Computed values

Calculations on hexagonal Ga₂NiZr₆ (No. 189) (at 4 GPa) with DFT (r2SCAN) yield an average DOS within approximately ±0.2 eV of the Fermi level of 1.053 states/eV per atom.

Calculations on trigonal Ca₂S₃Y (No. 164) (uniaxial strain ∥ [0001]: +3%, transverse dimensions constant) with hybrid DFT (HSE06) yield an average DOS within approximately ±0.2 eV of the Fermi level of 0.202 states/eV per atom, a total energy per atom referenced to zero strain of 7.559 meV per atom and a uniaxial normal stress (compression negative) of 3.583 GPa.

Calculations on monoclinic Al₂Nb (No. 10) with WC yield an average DOS within approximately ±0.2 eV of the Fermi level of 0.498 states/eV per atom.

With mTASK, we obtain for orthorhombic Hg₂MgSSe₂ (No. 71) an average DOS within approximately ±0.2 eV of the Fermi level of 0.230 states/eV per atom.

Calculations on rhombohedral AsBi₄Ga₃In₂ (No. 160) with DFT (PBEsol) yield an average DOS within approximately ±0.2 eV of the Fermi level of 0.175 states/eV per atom.

With r²SCAN+rVV10, we obtain for trigonal Nb₃Se₂Te₄ (No. 156) an average DOS within approximately ±0.2 eV of the Fermi level of 0.996 states/eV per atom.

With DFT (PBEsol), we obtain for Heusler GaNi₂Ti an average DOS within approximately ±0.2 eV of the Fermi level of 0.831 states/eV per atom, a ⟨vF⟩ of 2.755 10⁵ m/s, an orientationally averaged unscreened plasma frequency of 3.883 eV and a direction-averaged ρλ of 9.709 10⁻¹⁶ Ω m².

Calculations on rhombohedral Cu₃PtTa₂ (No. 166) with DFT (PBEsol) yield an average DOS within approximately ±0.2 eV of the Fermi level of 1.089 states/eV per atom, a G_Hill of 84.71 GPa, an E_Hill of 225.9 GPa, an elastic modulus C11 of 315.9 GPa, an elastic modulus C12 of 187.8 GPa and an elastic modulus C13 of 169.2 GPa.

With SCAN, we obtain for trigonal AsAu (No. 164) an average DOS within approximately ±0.2 eV of the Fermi level of 0.369 states/eV per atom.

With vdW-DF2, we obtain for tetragonal HfMoNiZr (No. 99) an average DOS within approximately ±0.2 eV of the Fermi level of 0.855 states/eV per atom and a ⟨vF⟩ of 3.324 10⁵ m/s.

With r²SCAN+SOC, we obtain for monoclinic LiTa₂ (No. 11) (at 10 GPa) an average DOS within approximately ±0.2 eV of the Fermi level of 0.847 states/eV per atom.

With DFT-LDA, we obtain for TiSnS2Se2 (P-3m1) (at 6 GPa) an average DOS within approximately ±0.2 eV of the Fermi level of 0.197 states/eV per atom.